HSEsol predicts that In2TeSe in P-3m1 has a calculated band gap of 0.85 eV.
HISS gives the (100) surface of Cs2NiCl5 in I4mm (10.8 Å film) a calculated band gap of 2.05 eV.
HSE predicts that the (010) surface of KAuSe in Cmcm (12.2 Å film) has a calculated band gap of 2.77 eV.
HSE predicts that the (110) surface of MnAl in Pm-3m (10.3 Å film) has a calculated band gap of 0.00 eV.
r²SCAN+D4 predicts that O4 Si1 Sr2 in No. 70 has a calculated band gap of 4.65 eV.
HSE06+D3 gives an isolated sheet of Cl2 Nb1 Se2 in No. 2 (1 layer) a calculated band gap of 2.17 eV.
r²SCAN predicts that a (001) slab of V4 W5 in No. 12 (19.5 Å film) has a calculated band gap of 0.00 eV.
r²SCAN predicts that a (100) slab of Ag6 Pd2 Pt1 in No. 12 (16.9 Å film) has a calculated band gap of 0.00 eV.
MS0 predicts that H4 N4 Ti3 Zr1 in No. 107 has a calculated band gap of 0.00 eV.
BEEF-vdW gives Co1 Ir2 Zn1 in No. 160 a calculated band gap of 0.00 eV.
EV93 predicts that Nb4RuIrCo6 in P2/m has a calculated band gap of 0.00 eV.
HISS predicts that Ca1 P2 Pd4 in No. 136 has a calculated band gap of 0.00 eV.